Simulation summary

* Tl₃InS₄ in P3̄m1, No. 164: r2SCAN+rVV10 E_hull (compound itself excluded from the hull) 6 meV/atom
* Bi₂TcO₅ in C2/m, No. 12: r2SCAN E_hull (compound itself excluded from the hull) 21 meV/atom